Calculated properties

We ran r2SCAN+rVV10 on anatase-type TiO2 with Ti-site co-doping by 1 La and 1 P per 8 formula units (most favorable arrangement found, P1 symmetry, no external stress, a ≤ b in the ideal anatase frame) (remark: not checked against measurements; the anatase cell is probably only metastable; the anatase cell is partly reconstructed; includes local shifts around the defects) and found that its average polar displacement of Ti along a is 0.095 Å, its avg. Ti polar shift ∥ b is 0.069 Å, its average c-axis polar displacement of titanium atoms is 0.039 Å and its ionic polarization calculated from formal charges is 62.8 μC cm⁻². When a C atom (in a molecule with no bond to the surface; bonded to H and 2 C; one of 5 alike) of intact adsorbed PhSH on α-cristobalite SiO2(101) with 4.9 single silanols per nm² (coverage 0.61 per nm²) is calculated with r2SCAN ΔSCF on r2SCAN+rVV10 geometries (remark: not checked against measurements), the core-level C 1s binding-energy shift (relative to C bonded to H and 2 C in gaseous PhSH, 1.39 and 1.40 Å from its heavy neighbours) is -0.11 eV, the initial-state part of the C 1s shift (relative to C bonded to H and 2 C in gaseous PhSH, 1.39 and 1.40 Å from its heavy neighbours) is 0.55 eV and the final-state (screening) part of the C 1s shift (relative to C bonded to H and 2 C in gaseous PhSH, 1.39 and 1.40 Å from its heavy neighbours) is -0.66 eV. When an O atom (of a hydroxyl; neighbours Ga at 1.90 Å (which has 3 O), Zn at 1.96 Å (4 O); H at 1.008 Å; 1.01 Å from the defect) at interstitial H (charge -1; as a hydroxyl; nearest metals Ga at 2.2 Å, Ga at 2.4 Å, Zn at 2.4 Å, Zn at 2.6 Å and Zn at 2.7 Å) in amorphous Ga-Zn oxide (Ga:Zn = 1:1) is calculated with r2SCAN meta-GGA (remark: not checked against measurements; a learned potential made the glass; metals trap two of the electrons, and in HSE06 such forms are almost never as stable as charge +1; includes a lasting rearrangement of the glass; without the cell's charged background, about 0.2 eV higher per unit of positive charge; with the core hole its sign may differ), the O 1s BE shift (initial state only) vs. mean O BE of the defect-free film is -0.03 eV and the initial-state ΔBE(O 1s) vs. the same atom without the defect is 0.53 eV. We ran RPBE//r2SCAN+rVV10 on the reaction 1/2 Cl2(g) → Cl(surface) on Cl/GaAs(110) with 4.4 Cl atoms nm⁻² adsorbed on the originally clean surface (1.35 nm² surface cell) (remark: r2SCAN+rVV10 missed its lab check on metals; a rebuilt layer, which a real surface needn't reach) and found that its mean ΔE_rxn from zero up to this coverage is -1.47 eV and its average reaction energy from 3.0 per nm² to this coverage is -1.50 eV. When an In atom (bonded to 5 O at 2.10 to 2.21 Å) in amorphous InGaZnO4 (defect-free, quenched sample 5) is calculated with LAK on r2SCAN geometries (remark: such values missed their lab check, which had only other elements; a learned potential made the glass), the ¹¹⁵In nuclear quadrupole coupling constant (C_Q) is 125 MHz. We ran r2SCAN+rVV10 on 2H-phase MoTe2 (P63/mmc) with 3.12% Nb-for-Mo substitution (dopant concentration 4.1×10²⁰ cm⁻³) (bulk layered crystal, periodic array of neutral dopants, at the undoped r2SCAN+rVV10 lattice, site symmetry -6m2) (remark: not checked against measurements) and found that its mean nearest-neighbour distance of niobium is 2.768 Å, its Nb off-center displacement is 0.00 Å and its ⟨dNN⟩ of the replaced atom in the pure host is 2.722 Å. We ran r2SCAN meta-GGA on a Cl interstitial defect in AlNi (space group Pm-3m, No. 221) (remark: not checked against measurements; may not be converged with the cell's size) and found that its ΔEf relative to the most stable Cl site (Ni-rich limit set by E_f = 0 for a native defect) is 2.85 eV, its ΔEf relative to the most stable Cl site (Al-rich limit set by E_f = 0 for a native defect) is 2.98 eV and its formation energy relative to the most stable Cl site, at the midpoint of the chemical potential range is 2.47 eV. When Mo(CO)6 adsorbed on a full inhibitor layer of 1-octanethiol (bound by OctSH → C8H17S* + ½ H2; 5.9 per nm²) on bare Mo(110) surface (1.54 nm² periodic slab, gas held at 10 Pa) is calculated with transition-state theory on optB88-vdW//r2SCAN+rVV10 (remark: not checked against measurements; with estimated vibrations), the log10 θeq of the intact molecule at 250 °C, neglecting reactions is -8.6. When breakdown of Ir(CH2CHCH2)2 already adsorbed on iridium (211) into Ir(CH2CHCH2)* and CH2CHCH2* is calculated with RPBE//rev-vdW-DF2 (remark: this method puts whole depositions too far uphill), the surface reaction energy ΔE, each adsorbate in its own cell is -0.97 eV. When an isolated pair of neutral Sc and Ti atoms (lowest electronic state found, spin-unrestricted) is calculated with scalar-relativistic r2SCAN (remark: spin-contaminated, so the true ground state's may differ), the net unpaired electron count at an internuclear distance of 2 Å is 5. We ran ωB97M-V/SMD//B3LYP-D4 on the second intermediate in the aqueous cleavage of the Si-O bond of Si(OSiH3)2F-OSiH3 (a cluster model of SiO2) by water (helped by H2PO4⁻) (3 further explicit waters, etchant at 1 mol/L, associative path; at this point: adduct) and found that its Wiberg bond order between the central Si and the leaving O is 0.49, its IAO charge on the central Si atom is 1.90 e and its leaving O atom charge (IAO) is -0.99 e. When oxygen vacancy (V_O) in amorphous gallium zinc oxide with Ga:Zn = 5:1 (N = 174 atoms, sample 3, EF − E_CBM = 0, with respect to ½O2) is calculated with r2SCAN meta-GGA (remark: a learned potential made the glass; not checked against measurements; corrected for the glass's own relaxation), the formation energy at the most stable site in charge state +2 is 2.83 eV.